First-principles data

We ran DFT-HSE06 on gallium oxide (Ga2O3) in C2/m and found that its calculated band gap is 2.91 eV. Experiment gives Ga2O3 (phase not stated) a band gap of 4.8 eV (native surface oxide on Ga). We ran r2SCAN+D3(BJ) on HNbS2 in R3m and found that its calculated band gap is 1.88 eV.